First-principles data

According to SevenNet-l3i5 (machine-learned potential), a tetragonal Sc₄Ga₂O(100) slab [I4/mmm] (film thickness 4.2 Å) has a γ_surf of 1.06 J/m².
At the DFT-r2SCAN level, rhombohedral LiCu₃ [R-3m] shows an incompressibility of 108 GPa.
According to DFT-PBEsol, tetragonal La₅Cu₄Zn [P4/mmm] has a minimum optical phonon frequency ω_min at the Γ point (imaginary modes negative) of 30.81 cm-1.
At the DFT-HSE06 level, Ge substituting for In in InGa2AlP4 [Pmm2] (1 in 4) shows a theoretical widest DOS gap near the Fermi level E_F of 1.564 eV and a theoretical energy gap between occupied and unoccupied states of 0.000 eV.
According to DFT (LDA), the (100) surface of LaCo2Ga5 [Immm] (7.9 Å film) has a DOS within ~0.2 eV of E_F of 0.773 states/eV per atom.
At the DFT-r2SCAN level, a Cl(S) center in monoclinic Ag₂HgGeSTe₃ [Cm] (site fraction 1/4) shows a length of lattice vector a of 9.041 Å, a unit-cell edge length b of 9.010 Å, a length of lattice vector c of 7.469 Å, an average distance from the impurity site to the 3 nearest atoms of 2.717 Å and a relative change in volume per atom of 2.790 %.
According to PBEsol+DMFT, a neutral Cu interstitial in MnIn2SnO6 [R-3] (30-atom cell) (remark: not the ground state) has a largest persistent d-electron local moment in the paramagnet of 4.845 μ_B and a maximum instantaneous local moment of a d shell of 4.861 μ_B.
At the DFT-r2SCAN level, a (10-10) film of Ti₃Ni₃GeSi₂ (thickness t ≈ 10 Å (ordered-cell indices), V substitution at the outermost Si sites) shows a net magnetization of 0.42 μB/atom.